Within PET-OMAD-S (machine-learned potential), Al-site Cd (Cd_Al) (site 7 of 7) in WAl4 intermetallic (space group No. 1) (1 of 24 replaced) is found to have an energy of substitution of 0.86 eV. Within PET-MAD-S 1.6+D3(BJ) (machine-learned potential), Nb-site Hf (Hf_Nb) in niobium phosphide (space group No. 109) (1 of 18 replaced) is found to have an energy of substitution of -0.55 eV.